Simulation summary

| formula | symmetry | functional | result |
|---|---|---|---|
| cubic InNiCoMn | F-43m, no. 216 | HSE | stiffness matrix element C44 93.62 GPa; largest local magnetic moment (spin contribution) 4.146 μ_B; Poisson's ratio νH in the Hill approximation 0.252; vL (polycrystal) 4.844 km s⁻¹; transverse sound velocity vt of the polycrystalline aggregate 2.791 km s⁻¹; Debye temperature ΘD from the average sound velocity 379.8 K |
| Rh4Ni | I4/m | MACE-MPA-0 (machine-learned potential) | stiffness matrix element C44 154.3 GPa; Poisson's ratio νH in the Hill approximation 0.300; vL (polycrystal) 6.128 km s⁻¹; transverse sound velocity vt of the polycrystalline aggregate 3.272 km s⁻¹; Debye temperature ΘD from the average sound velocity 455.4 K |